loss of one H atom from adsorbed HCO to the Al/Ir-terminated IrAl(110) surface, leaving CO* and H* by harmonic transition-state theory on r²SCAN+rVV10//rev-vdW-DF2 (remark: the same calculation in rev-vdW-DF2 missed its lab check on barriers) => log10 of the forward rate constant in s⁻¹ (200 °C) 4.9, log10 of the forward rate constant in s⁻¹ (300 °C) 6.4, log10 of the forward rate constant in s⁻¹ (400 °C) 7.5, log10 of the backward rate constant in s⁻¹ (300 °C, per site at unit coverages) -7.0
reaction Ni(Me-amd)2* → Ni(Me-amd)* + Me-amd* on Al/Ni-terminated NiAl(110), Me-amd: N,N'-dimethylacetamidinate by harmonic transition-state theory on optB88-vdW//rev-vdW-DF2 (remark: the same calculation in rev-vdW-DF2 missed its lab check on barriers; the saddle has no imaginary mode on a rigid slab) => log10 of the forward rate constant in s⁻¹ (200 °C) 8.6, log10 of the forward rate constant in s⁻¹ (300 °C) 9.3, log10 of the forward rate constant in s⁻¹ (400 °C) 9.8, log10 of the backward rate constant in s⁻¹ (300 °C, per site at unit coverages) 8.0, log10 of the reaction probability per collision from the gas (300 °C) 0.0
MoSi2(10-11) surface reaction SiH2I* → SiHI* + H* (hexagonal crystal structure, Si-terminated slab) by harmonic transition-state theory on RPBE//rev-vdW-DF2 (remark: the surface itself rearranges; no saddle, as the path falls straight to the products) => log10 of the forward rate constant in s⁻¹ (200 °C) 13.0, log10 of the forward rate constant in s⁻¹ (300 °C) 12.9, log10 of the forward rate constant in s⁻¹ (400 °C) 12.8, log10 of the backward rate constant in s⁻¹ (300 °C, per site at unit coverages) 9.3
loss of one H atom from adsorbed CH3NH2 to the Hf/N-terminated HfN(100) surface, leaving CH3NH* and H* by harmonic transition-state theory on optB88-vdW//rev-vdW-DF2 (remark: the same calculation in rev-vdW-DF2 missed its lab check on barriers; the program warned about an electronic state; the barrier may be too low, as DFT didn't follow the whole path) => log10 of the forward rate constant in s⁻¹ (200 °C) 2.8, log10 of the forward rate constant in s⁻¹ (300 °C) 4.6, log10 of the forward rate constant in s⁻¹ (400 °C) 5.8, log10 of the backward rate constant in s⁻¹ (300 °C, per site at unit coverages) -0.8, log10 of the reaction probability per collision from the gas (300 °C) -1.3
reaction W((CH3)3CN)2(N(CH3)2)2* → W(CH3C(CH2)(CH3)N)((CH3)3CN)(N(CH3)2)2* + H* on W(110) by harmonic transition-state theory on RPBE//rev-vdW-DF2 => log10 of the forward rate constant in s⁻¹ (200 °C) 7.1, log10 of the forward rate constant in s⁻¹ (300 °C) 8.2, log10 of the forward rate constant in s⁻¹ (400 °C) 8.9, log10 of the backward rate constant in s⁻¹ (300 °C, per site at unit coverages) 2.6, log10 of the reaction probability per collision from the gas (300 °C) -9.9
the reaction hfac* + HI* → Hhfac* + I* on Ru(0001), Hhfac: hexafluoroacetylacetone (enol), hfac: hexafluoroacetylacetonate by harmonic transition-state theory on r²SCAN+rVV10//rev-vdW-DF2 (remark: the same calculation in rev-vdW-DF2 missed its lab check on barriers; a lower minimum lies just before the saddle) => log10 of the forward rate constant in s⁻¹ (200 °C, per site at unit coverages) 13.0, log10 of the forward rate constant in s⁻¹ (300 °C, per site at unit coverages) 13.1, log10 of the forward rate constant in s⁻¹ (400 °C, per site at unit coverages) 13.1
AlClI(ads) → AlCl(ads) + I(ads) on Al-terminated Al3Ta(110) by harmonic transition-state theory on rev-vdW-DF2 (remark: this method missed its lab check on barriers) => log10 of the forward rate constant in s⁻¹ (200 °C) 6.5, log10 of the forward rate constant in s⁻¹ (300 °C) 7.6, log10 of the forward rate constant in s⁻¹ (400 °C) 8.3, log10 of the backward rate constant in s⁻¹ (300 °C, per site at unit coverages) 11.1
surface reaction TiHBr3* → TiBr3* + H* on the Al-terminated γ-TiAl(110) surface by harmonic transition-state theory on rev-vdW-DF2 (remark: this method missed its lab check on barriers) => log10 of the forward rate constant in s⁻¹ (200 °C) 8.6, log10 of the forward rate constant in s⁻¹ (300 °C) 9.4, log10 of the forward rate constant in s⁻¹ (400 °C) 9.9, log10 of the backward rate constant in s⁻¹ (300 °C, per site at unit coverages) 8.3
I transfer to the surface (SiI2* → SiI* + I*) on the Si-terminated C54-TiSi2(111) slab with a preadsorbed Si adlayer of 17.6 atoms nm⁻², periodic surface cell of 1.36 square nanometres by harmonic transition-state theory on rev-vdW-DF2 (remark: this method missed its lab check on clean surfaces' barriers; the surface itself rearranges; the layer rearranges into a lower form than its reference; the layer has a lower arrangement that the search missed; the search may have missed a lower arrangement of the layer) => log10 of the forward rate constant in s⁻¹ (200 °C) 7.6, log10 of the forward rate constant in s⁻¹ (300 °C) 8.5, log10 of the forward rate constant in s⁻¹ (400 °C) 9.2, log10 of the backward rate constant in s⁻¹ (300 °C, per site at unit coverages) 4.3
CCHCHCHCHO* + O* → CCHCHCHCO* + OH* on Rh(211) by harmonic transition-state theory on optB88-vdW//rev-vdW-DF2 (remark: the same calculation in rev-vdW-DF2 missed its lab check on barriers) => log10 of the forward rate constant in s⁻¹ (200 °C, per site at unit coverages) -1.8, log10 of the forward rate constant in s⁻¹ (300 °C, per site at unit coverages) 0.8, log10 of the forward rate constant in s⁻¹ (400 °C, per site at unit coverages) 2.6, log10 of the backward rate constant in s⁻¹ (300 °C, per site at unit coverages) -3.1
reaction Ru(chd)(CO)3* → Ru(chd)(CO)2* + CO* on Al-terminated RuAl(100), chd: 1,3-cyclohexadiene by harmonic transition-state theory on rev-vdW-DF2 (remark: this method missed its lab check on barriers; an adsorbed state has a lower form, perhaps behind a barrier; DFT didn't follow the whole path) => log10 of the forward rate constant in s⁻¹ (200 °C) 8.9, log10 of the forward rate constant in s⁻¹ (300 °C) 9.5, log10 of the forward rate constant in s⁻¹ (400 °C) 9.8
reaction SiCH3* + H* → CH4* + Si* on Ru/Si-terminated CsCl-type RuSi(110) by harmonic transition-state theory on RPBE//rev-vdW-DF2 => log10 of the forward rate constant in s⁻¹ (200 °C, per site at unit coverages) -12.6, log10 of the forward rate constant in s⁻¹ (300 °C, per site at unit coverages) -8.2, log10 of the forward rate constant in s⁻¹ (400 °C, per site at unit coverages) -5.0, log10 of the backward rate constant in s⁻¹ (300 °C, per site at unit coverages) -6.4
conversion of Ti(CH3CH(CH2)CH3)Cl3* to TiCl3* plus CH3CH(CH2)CH3* on the Al3Ti(110) slab terminated by aluminum by harmonic transition-state theory on RPBE//rev-vdW-DF2 => log10 of the forward rate constant in s⁻¹ (200 °C) 9.2, log10 of the forward rate constant in s⁻¹ (300 °C) 10.0, log10 of the forward rate constant in s⁻¹ (400 °C) 10.6, log10 of the backward rate constant in s⁻¹ (300 °C, per site at unit coverages) 7.8
the reaction SiI3N(CH3)2* → N(CH3)2* + SiI3* on Si-terminated ZrSi2(021) (axes c < a < b) by harmonic transition-state theory on rev-vdW-DF2 (remark: this method missed its lab check on barriers; the path may rise further; only an estimate, as no saddle converged) => log10 of the forward rate constant in s⁻¹ (200 °C) 11.4, log10 of the forward rate constant in s⁻¹ (300 °C) 11.5, log10 of the forward rate constant in s⁻¹ (400 °C) 11.6, log10 of the backward rate constant in s⁻¹ (300 °C, per site at unit coverages) 0.0, log10 of the reaction probability per collision from the gas (300 °C) 0.0
the reaction CH3N(C)CH* → CH3NC* + CH* on Co(0001) by harmonic transition-state theory on r²SCAN+rVV10//rev-vdW-DF2 (remark: the same calculation in rev-vdW-DF2 missed its lab check on barriers) => log10 of the forward rate constant in s⁻¹ (200 °C) 7.6, log10 of the forward rate constant in s⁻¹ (300 °C) 8.6, log10 of the forward rate constant in s⁻¹ (400 °C) 9.3, log10 of the backward rate constant in s⁻¹ (300 °C, per site at unit coverages) 2.8
fluorine transfer from adsorbed Ta(NH3)F4 to the N-terminated ε-TaN(10-11) surface to form adsorbed Ta(NH3)F3 by harmonic transition-state theory on optB88-vdW//rev-vdW-DF2 (remark: the same calculation in rev-vdW-DF2 missed its lab check on barriers; the barrier may be too low, as DFT didn't follow the whole path) => log10 of the forward rate constant in s⁻¹ (200 °C) 10.4, log10 of the forward rate constant in s⁻¹ (300 °C) 10.8, log10 of the forward rate constant in s⁻¹ (400 °C) 11.1, log10 of the backward rate constant in s⁻¹ (300 °C, per site at unit coverages) 6.6
CH3CH* → CH3* + CH* on the Ni/Si-terminated NiSi(010) surface (b < a < c) by harmonic transition-state theory on RPBE//rev-vdW-DF2 (remark: the surface itself rearranges) => log10 of the forward rate constant in s⁻¹ (200 °C) -5.2, log10 of the forward rate constant in s⁻¹ (300 °C) -2.0, log10 of the forward rate constant in s⁻¹ (400 °C) 0.2, log10 of the backward rate constant in s⁻¹ (300 °C, per site at unit coverages) -3.2
the reaction Mo((CH3)3CN)2(CH3NCH2)(N(CH3)2)* → Mo((CH3)3CN)2(N(CH3)2)* + CH3NCH2* on Mo(110) by harmonic transition-state theory on r²SCAN+rVV10//rev-vdW-DF2 (remark: the same calculation in rev-vdW-DF2 missed its lab check on barriers; the barrier may be too low, as DFT didn't follow the whole path) => log10 of the forward rate constant in s⁻¹ (200 °C) 7.4, log10 of the forward rate constant in s⁻¹ (300 °C) 8.3, log10 of the forward rate constant in s⁻¹ (400 °C) 8.9, log10 of the backward rate constant in s⁻¹ (300 °C, per site at unit coverages) -1.5
CH3CH* → CH3* + CH* on the Si-terminated HfSi(210) surface (b < c < a) by harmonic transition-state theory on r²SCAN+rVV10//rev-vdW-DF2 (remark: the same calculation in rev-vdW-DF2 missed its lab check on barriers) => log10 of the forward rate constant in s⁻¹ (200 °C) -2.7, log10 of the forward rate constant in s⁻¹ (300 °C) 0.3, log10 of the forward rate constant in s⁻¹ (400 °C) 2.4, log10 of the backward rate constant in s⁻¹ (300 °C, per site at unit coverages) 4.1
surface reaction cyclo[CH(SiH3)CHCHCHCH](ads) → Cp(ads) + SiH3(ads) on Si-terminated MnP-type RhSi(011) (b < a < c setting) by harmonic transition-state theory on rev-vdW-DF2 (remark: this method missed its lab check on barriers; a pose with a barely broken bond is lower; it probably has a faster way to split; only an estimate, as no saddle converged) => log10 of the forward rate constant in s⁻¹ (200 °C) 9.3, log10 of the forward rate constant in s⁻¹ (300 °C) 10.0, log10 of the forward rate constant in s⁻¹ (400 °C) 10.6
loss of one H atom from adsorbed CH2CH to the Al/Rh-terminated RhAl(110) surface, leaving CH2C* and H* by harmonic transition-state theory on rev-vdW-DF2 (remark: this method missed its lab check on barriers) => log10 of the forward rate constant in s⁻¹ (200 °C) 8.9, log10 of the forward rate constant in s⁻¹ (300 °C) 9.6, log10 of the forward rate constant in s⁻¹ (400 °C) 10.2, log10 of the backward rate constant in s⁻¹ (300 °C, per site at unit coverages) 9.6
*PH3 → *PH2 + *H on theta-CuAl2(001) (Al-terminated) by harmonic transition-state theory on optB88-vdW//rev-vdW-DF2 (remark: the same calculation in rev-vdW-DF2 missed its lab check on barriers) => log10 of the forward rate constant in s⁻¹ (200 °C) 7.2, log10 of the forward rate constant in s⁻¹ (300 °C) 8.1, log10 of the forward rate constant in s⁻¹ (400 °C) 8.7, log10 of the backward rate constant in s⁻¹ (300 °C, per site at unit coverages) 4.0, log10 of the reaction probability per collision from the gas (300 °C) -2.9
the reaction C2H2* → 2 CH* on Si-terminated PtSi(011) (axes b < a < c) by harmonic transition-state theory on rev-vdW-DF2 (remark: this method missed its lab check on barriers; the surface itself rearranges) => log10 of the forward rate constant in s⁻¹ (200 °C) -16.3, log10 of the forward rate constant in s⁻¹ (300 °C) -11.2, log10 of the forward rate constant in s⁻¹ (400 °C) -7.6, log10 of the backward rate constant in s⁻¹ (300 °C, per site at unit coverages) 5.0, log10 of the reaction probability per collision from the gas (300 °C) -8.6
splitting of surface-bound Mo(NH2)Cl5 into surface-bound Mo(NH2)Cl4 and one chlorine adatom on the (001) face of beta-Mo2N terminated by molybdenum and nitrogen by harmonic transition-state theory on rev-vdW-DF2 (remark: this method missed its lab check on barriers) => log10 of the forward rate constant in s⁻¹ (200 °C) 10.7, log10 of the forward rate constant in s⁻¹ (300 °C) 11.2, log10 of the forward rate constant in s⁻¹ (400 °C) 11.5, log10 of the backward rate constant in s⁻¹ (300 °C, per site at unit coverages) -15.5